Calculated properties

| formula | space group | theory | result |
|---|---|---|---|
| La2Co2O5 | Pnma | r2SCAN+U | largest altermagnetic splitting between spin-up and spin-down bands 0.13 eV; average altermagnetic spin splitting 0.020 eV; energy of the lowest non-altermagnetic order relative to the lowest altermagnetic order 6.3 meV per magnetic atom |
| KFe₂Mo₂O₁₀H₃ | C2/m, monoclinic | r2SCAN+U | largest altermagnetic splitting between spin-up and spin-down bands 0.11 eV; average altermagnetic spin splitting 0.041 eV; energy of the lowest non-altermagnetic order relative to the lowest altermagnetic order 0.0 meV per magnetic atom |
| KMn₂H₅ | P-62m, hexagonal | r²SCAN | largest altermagnetic splitting between spin-up and spin-down bands 0.00 eV; average altermagnetic spin splitting 0.000 eV; energy of the lowest non-altermagnetic order relative to the lowest altermagnetic order 12.4 meV per magnetic atom |
| CsAg₂F₅ | I4₁md, tetragonal | r2SCAN+rVV10 | largest altermagnetic splitting between spin-up and spin-down bands 0.20 eV; average altermagnetic spin splitting 0.031 eV; energy of the lowest non-altermagnetic order relative to the lowest altermagnetic order 30.6 meV per magnetic atom |
| ε-FeO(OH) | Pmn21 | r²SCAN | largest altermagnetic splitting between spin-up and spin-down bands 0.58 eV; average altermagnetic spin splitting 0.110 eV; energy of the lowest non-altermagnetic order relative to the lowest altermagnetic order 61.0 meV per magnetic atom |
| AgCoF3 | R-3c | r2SCAN+U | largest altermagnetic splitting between spin-up and spin-down bands 0.06 eV; energy of the lowest non-altermagnetic order relative to the lowest altermagnetic order 10.8 meV per magnetic atom |
| CoBrCl | I2₁2₁2₁, orthorhombic | r2SCAN+U+rVV10 | largest altermagnetic splitting between spin-up and spin-down bands 0.34 eV; average altermagnetic spin splitting 0.067 eV; energy of the lowest non-altermagnetic order relative to the lowest altermagnetic order 5.4 meV per magnetic atom |
| V₃O₄ | I4₁md, tetragonal | r2SCAN+U | largest altermagnetic splitting between spin-up and spin-down bands 0.15 eV; average altermagnetic spin splitting 0.033 eV; energy of the lowest non-altermagnetic order relative to the lowest altermagnetic order 2.5 meV per magnetic atom |
| Fe2GeO5 | I41/amd | r2SCAN+U | largest altermagnetic splitting between spin-up and spin-down bands 0.54 eV; average altermagnetic spin splitting 0.098 eV; energy of the lowest non-altermagnetic order relative to the lowest altermagnetic order 8.2 meV per magnetic atom |
| AgMnCl₃ | R3c, rhombohedral | r2SCAN+rVV10 | largest altermagnetic splitting between spin-up and spin-down bands 0.11 eV; energy of the lowest non-altermagnetic order relative to the lowest altermagnetic order 15.2 meV per magnetic atom |
| MnTeO₃ (manganese tellurite) | P6₃mc, hexagonal | r2SCAN+U | largest altermagnetic splitting between spin-up and spin-down bands 0.06 eV; energy of the lowest non-altermagnetic order relative to the lowest altermagnetic order 0.0 meV per magnetic atom |
| VF₄ (vanadium tetrafluoride) | P2₁/c, monoclinic | r2SCAN+U | largest altermagnetic splitting between spin-up and spin-down bands 0.03 eV; average altermagnetic spin splitting 0.011 eV; energy of the lowest non-altermagnetic order relative to the lowest altermagnetic order 0.0 meV per magnetic atom |
| Fe₂GeS₄ (iron germanium sulfide) | I-42m, tetragonal | r²SCAN | largest altermagnetic splitting between spin-up and spin-down bands 0.06 eV; energy of the lowest non-altermagnetic order relative to the lowest altermagnetic order 7.7 meV per magnetic atom |
| CoF2 | I-42d | r2SCAN+U | largest altermagnetic splitting between spin-up and spin-down bands 0.02 eV; energy of the lowest non-altermagnetic order relative to the lowest altermagnetic order 14.2 meV per magnetic atom |
| NiMn₄F₁₀ | P4₂/mnm, tetragonal | r2SCAN+U | largest altermagnetic splitting between spin-up and spin-down bands 0.21 eV; average altermagnetic spin splitting 0.054 eV; energy of the lowest non-altermagnetic order relative to the lowest altermagnetic order 3.5 meV per magnetic atom |
| CuCl₂ (cupric chloride) | C2/c, monoclinic | r2SCAN+rVV10 | largest altermagnetic splitting between spin-up and spin-down bands 0.15 eV; average altermagnetic spin splitting 0.022 eV; energy of the lowest non-altermagnetic order relative to the lowest altermagnetic order 2.3 meV per magnetic atom |
| PbCuVO₄(OH) (lead copper vanadate hydroxide) | Pnma, orthorhombic | r²SCAN | largest altermagnetic splitting between spin-up and spin-down bands 0.10 eV; average altermagnetic spin splitting 0.013 eV; energy of the lowest non-altermagnetic order relative to the lowest altermagnetic order 1.2 meV per magnetic atom |
| CuMnWTe₄ | P-42c, tetragonal | r²SCAN | largest altermagnetic splitting between spin-up and spin-down bands 0.33 eV; average altermagnetic spin splitting 0.104 eV; energy of the lowest non-altermagnetic order relative to the lowest altermagnetic order 4.5 meV per magnetic atom |
| NaVCl3 | Pnma | r2SCAN+rVV10 | largest altermagnetic splitting between spin-up and spin-down bands 0.03 eV; average altermagnetic spin splitting 0.004 eV; energy of the lowest non-altermagnetic order relative to the lowest altermagnetic order 0.9 meV per magnetic atom |
| TiMoBr6 | P42/m | r2SCAN+U+rVV10 | largest altermagnetic splitting between spin-up and spin-down bands 0.47 eV; average altermagnetic spin splitting 0.124 eV; energy of the lowest non-altermagnetic order relative to the lowest altermagnetic order 0.1 meV per magnetic atom |
| CuNiF₄ | P-42₁m, tetragonal | r²SCAN | largest altermagnetic splitting between spin-up and spin-down bands 0.12 eV; average altermagnetic spin splitting 0.031 eV; energy of the lowest non-altermagnetic order relative to the lowest altermagnetic order 0.1 meV per magnetic atom |
| Li₂MnO₂ | Fdd2, orthorhombic | r²SCAN | largest altermagnetic splitting between spin-up and spin-down bands 0.16 eV; average altermagnetic spin splitting 0.038 eV; energy of the lowest non-altermagnetic order relative to the lowest altermagnetic order 50.2 meV per magnetic atom |
| Cu(OH)F (copper hydroxide fluoride) | Pna2₁, orthorhombic | r²SCAN | largest altermagnetic splitting between spin-up and spin-down bands 0.21 eV; average altermagnetic spin splitting 0.032 eV; energy of the lowest non-altermagnetic order relative to the lowest altermagnetic order 1.3 meV per magnetic atom |
| CoMnI₄ | P222₁, orthorhombic | r2SCAN+U | largest altermagnetic splitting between spin-up and spin-down bands 0.14 eV; average altermagnetic spin splitting 0.016 eV; energy of the lowest non-altermagnetic order relative to the lowest altermagnetic order 6.8 meV per magnetic atom |
| Cu2Ni2PdF10 | P21/c | r2SCAN+U | largest altermagnetic splitting between spin-up and spin-down bands 0.21 eV; average altermagnetic spin splitting 0.039 eV; energy of the lowest non-altermagnetic order relative to the lowest altermagnetic order 4.1 meV per magnetic atom |
| Li₂Cu₂F₇ | Cc, monoclinic | r²SCAN | largest altermagnetic splitting between spin-up and spin-down bands 0.45 eV; average altermagnetic spin splitting 0.164 eV; energy of the lowest non-altermagnetic order relative to the lowest altermagnetic order 4.5 meV per magnetic atom |
| CoPO₄·H₂O | C2/c, monoclinic | r2SCAN+U | largest altermagnetic splitting between spin-up and spin-down bands 0.25 eV; average altermagnetic spin splitting 0.049 eV; energy of the lowest non-altermagnetic order relative to the lowest altermagnetic order 5.7 meV per magnetic atom |
| CrVI2Br2 | C2/c | r2SCAN+U+rVV10 | largest altermagnetic splitting between spin-up and spin-down bands 0.32 eV; average altermagnetic spin splitting 0.042 eV; energy of the lowest non-altermagnetic order relative to the lowest altermagnetic order 1.3 meV per magnetic atom |
| AgMnTeI | Cc, monoclinic | r²SCAN | largest altermagnetic splitting between spin-up and spin-down bands 0.32 eV; average altermagnetic spin splitting 0.073 eV; energy of the lowest non-altermagnetic order relative to the lowest altermagnetic order 7.1 meV per magnetic atom |
| calcite-type ferric borate | R-3c, rhombohedral | r2SCAN+U | largest altermagnetic splitting between spin-up and spin-down bands 0.34 eV; average altermagnetic spin splitting 0.057 eV; energy of the lowest non-altermagnetic order relative to the lowest altermagnetic order 38.2 meV per magnetic atom |
| MnFeO₂(OH)₂ | Pmn2₁, orthorhombic | r²SCAN | largest altermagnetic splitting between spin-up and spin-down bands 0.03 eV; average altermagnetic spin splitting 0.004 eV; energy of the lowest non-altermagnetic order relative to the lowest altermagnetic order 0.0 meV per magnetic atom |
| Mg₄Ni₂GeO₈ | I4/mmm, tetragonal | r2SCAN+U | largest altermagnetic splitting between spin-up and spin-down bands 0.58 eV; average altermagnetic spin splitting 0.063 eV; energy of the lowest non-altermagnetic order relative to the lowest altermagnetic order 29.4 meV per magnetic atom |